RuCuAl12 in Amm2, Cd substituting for Al (next to 9 Al and 2 Ru), 1 in 48 / DFT-r2SCAN / density of states within about 0.4 eV of the Fermi level 0.373 states/eV per atom
Nb2C in P-3m1, P substituting for C, 1 in 9 / DFT-PBE / density of states within about 0.4 eV of the Fermi level 0.513 states/eV per atom
ordered Ge₀.₂₅Sn₀.₇₅ in P2/m, No. 10, Ga-on-Sn substitution (next to 1 Ge and 3 Sn), x_Ga = 4.17% / DFT (LDA) / density of states within about 0.4 eV of the Fermi level 0.156 states/eV per atom
Ti₂CN in P1̄, No. 2, neutral vacant Ti site (next to 3 C and 3 N), 32-atom host supercell / DFT-r2SCAN / density of states within about 0.4 eV of the Fermi level 0.210 states/eV per atom
ordered Hf₀.₆Zr₀.₄N in C2/m, No. 12, Nb-on-Zr substitution, substituted fraction x = 1/6 / DFT-r2SCAN / density of states within about 0.4 eV of the Fermi level 0.318 states/eV per atom
CoPt₂NiSi₄ in Pm, No. 6 / DFT-r2SCAN / density of states within about 0.4 eV of the Fermi level 0.278 states/eV per atom
Ba₃P in P3̄1m, No. 162 / DFT-r2SCAN / density of states within about 0.4 eV of the Fermi level 1.093 states/eV per atom
Ta₂Nb₂CN₃ in P3m1, No. 156, Bi-on-Nb substitution (next to 6 N), x_Bi = 25% / vdW-DF / density of states within about 0.4 eV of the Fermi level 0.422 states/eV per atom
NbWS₂Se₂ in Pm, No. 6 / rVV10 / density of states within about 0.4 eV of the Fermi level 0.506 states/eV per atom
A15 Mo₃Pt / DFT-PBEsol / density of states within about 0.4 eV of the Fermi level 0.962 states/eV per atom
SnSi₃CGe₃ in Pm, No. 6 / WC / density of states within about 0.4 eV of the Fermi level 0.195 states/eV per atom
Co4Ni2PtCu5 in Pmm2 / DFT (LDA) / density of states within about 0.4 eV of the Fermi level 1.037 states/eV per atom / spin polarisation near the Fermi level -56.69 % / largest spin moment on one atom 1.717 μB